Task: estimate the r2SCAN result for tetragonal Cu3CrS4 (I-42m).
Answer: interband contribution to ε2 at 3 eV 8.4 and interband contribution to ε2 at 5 eV 2.0

Q: What does r2SCAN give for orthorhombic Y5NbRu6 (Immm)?
A: The mean Bader basin volume V_Bader of Y is 14.1 Å3, the mean Bader basin volume V_Bader of Nb is 14.6 Å3 and the mean Bader basin volume V_Bader of Ru is 23.5 Å3.